rhombohedral aluminum trifluoride, Sn at the Al position (Sn_Al)
functional: r²SCAN
tin Bader net charge at a total defect charge of +1: 2.92 e
tin Bader net charge at a total defect charge of 0: 2.34 e
tin Bader net charge at a total defect charge of -1: 1.72 e

bare rutile SnO2(110), top Sn atom (originally bonded to 5 O) carrying 1 Me2amd (the surface has 1 H on its O atoms; Me2amd = N,N'-dimethylacetamidinate), 1.29 nm² cell
functional: r2SCAN+rVV10
remark: sensitive to the slab's thickness
net Bader charge on the Sn atom: 2.56 e
total Bader charge of the ligands: -0.44 e
outward relaxation of the Sn atom: 0.13 Å
bond length from the Sn atom to its nearest bonded surface atom: 2.04 Å
number of bonds anchoring the tin atom to the surface that remain: 5

baddeleyite (zirconium oxide), Sn at the Zr position (Sn_Zr)
functional: r²SCAN
remark: this charge state isn't settled
tin Bader net charge at a total defect charge of +2: 2.60 e

SnF4 (001), top Sn atom (originally bonded to 6 F) carrying 1 TMEDA (TMEDA = tetramethylethylenediamine), 1.65 nm² surface cell
functional: r2SCAN+rVV10
net Bader charge on the Sn atom: 2.67 e
total Bader charge of the ligands: 0.51 e
outward relaxation of the Sn atom: 0.25 Å
bond length from the Sn atom to its nearest bonded surface atom: 2.10 Å
number of bonds anchoring the tin atom to the surface that remain: 5

Aurivillius-phase SBT (Cmc21), Sn at the Bi position (Sn_Bi)
functional: r²SCAN
tin Bader net charge at a total defect charge of +1: 2.50 e
tin Bader net charge at a total defect charge of -1: 1.45 e

zinc-blende AlAs (F-43m), Sn on As's site
functional: r²SCAN
tin Bader net charge at a total defect charge of +2: -0.97 e
tin Bader net charge at a total defect charge of 0: -1.76 e
tin Bader net charge at a total defect charge of -1: -2.18 e